Simulation summary

According to r2SCAN+rVV10, RbBaBr3 (#62) has a calculated smallest direct gap of 4.82 eV.
At the r2SCAN+rVV10 level, PuSe2IBr (P-1) shows a volume per atom of 32.7 Å^3/atom.
At the r2SCAN+rVV10 level, Cs2NbSBr5 (I4mm) shows a formation energy from the elements of -1.55 eV per atom.
At the r2SCAN+rVV10 level, Rb2PdI4 (#123) shows an energy spacing of the two uppermost valence bands of 0.25 eV.